DFT (LDA) run on HfN (#194), starting prototype: NiAs (remark: doubtful: it includes the strain energy of another functional's geometry) finished: total-energy difference E − E_P63/mmc = 353.6 meV atom⁻¹
DFT-PBEsol run on low cristobalite (SiO2) (remark: doubtful: it includes the strain energy of another functional's geometry) finished: total-energy difference E − E_P63/mmc = -39.55 meV atom⁻¹
LDA (VWN) run on BN (#187) (remark: doubtful: it includes the strain energy of another functional's geometry) finished: total-energy difference E − E_P63/mmc = -2.12 meV atom⁻¹
PET-MAD-S 1.6+D3(BJ) (machine-learned potential) run on gamma-CuBr (#216), starting from the I-4m2 structure finished: total-energy difference E − E_P63/mmc = -45.29 meV atom⁻¹
PET-OMat-S (machine-learned potential) run on NiAs (#194), from an initial WZ structure finished: total-energy difference E − E_P63/mmc = 244.7 meV atom⁻¹
PBE+D3 run on InTe-II (remark: doubtful) finished: total-energy difference E − E_P63/mmc = 8.43 meV atom⁻¹
PET-OMAD-S (machine-learned potential) run on MoN (#12) (remark: doubtful: it includes the strain energy of another functional's geometry) finished: total-energy difference E − E_P63/mmc = 264.6 meV atom⁻¹
DFT-PBE run on CuSe (#186) (remark: doubtful: it includes the strain energy of another functional's geometry) finished: total-energy difference E − E_P63/mmc = 10.03 meV atom⁻¹
DFT-r2SCAN run on CrSb (P63/mmc), started as wurtzite (remark: doubtful: it includes the strain energy of another functional's geometry) finished: total-energy difference E − E_P63/mmc = 270.6 meV atom⁻¹
MACE-MPA-0 (machine-learned potential) run on ST12 Ge finished: total-energy difference E − E_P63/mmc = 152.0 meV atom⁻¹
rigid-ion Morse (force field) run on h-BN-type MgO, from an initial WZ structure finished: total-energy difference E − E_P63/mmc = 0.00 meV atom⁻¹
r2SCAN+rVV10 run on InS (#216) (remark: doubtful: it includes the strain energy of another functional's geometry) finished: total-energy difference E − E_P63/mmc = 396.5 meV atom⁻¹
DFT-PBEsol run on delta-NbN (remark: doubtful: it includes the strain energy of another functional's geometry) finished: total-energy difference E − E_P63/mmc = 150.9 meV atom⁻¹
PET-OMAD-S (machine-learned potential) run on TiSb (#194), from an initial WZ structure finished: total-energy difference E − E_P63/mmc = 405.9 meV atom⁻¹
DFT-r2SCAN run on C (Fd-3m) (remark: doubtful: it includes the strain energy of another functional's geometry) finished: total-energy difference E − E_P63/mmc = 102.8 meV atom⁻¹
PBE+D4 run on SrO (#194), from an initial WZ structure finished: total-energy difference E − E_P63/mmc = -8.91 meV atom⁻¹
r2SCAN+D4 run on ε-InSe (#187) finished: total-energy difference E − E_P63/mmc = -0.04 meV atom⁻¹
DFT-r2SCAN run on TaCu (#166) (remark: doubtful: it includes the strain energy of another functional's geometry) finished: total-energy difference E − E_P63/mmc = -295.2 meV atom⁻¹
revTPSS run on cubic SrTiO3 finished: total-energy difference E − E_P63/mmc = -47.36 meV atom⁻¹
rVV10 run on BP (#42) finished: total-energy difference E − E_P63/mmc = 8.61 meV atom⁻¹
LDA (VWN) run on zinc-blende GeC (F-43m) (remark: doubtful: it includes the strain energy of another functional's geometry) finished: total-energy difference E − E_P63/mmc = -513.4 meV atom⁻¹
PET-MAD-S 1.6 (machine-learned potential) run on PtSb (#225) finished: total-energy difference E − E_P63/mmc = 195.2 meV atom⁻¹
SCAN run on hcp Ag (#194), initial structure: hcp (remark: doubtful: it includes the strain energy of another functional's geometry) finished: total-energy difference E − E_P63/mmc = 1.24 meV atom⁻¹
MACE-MPA-0 (machine-learned potential) run on HgBiO2 (#166) (remark: doubtful: it includes the strain energy of another functional's geometry) finished: total-energy difference E − E_P63/mmc = -0.42 meV atom⁻¹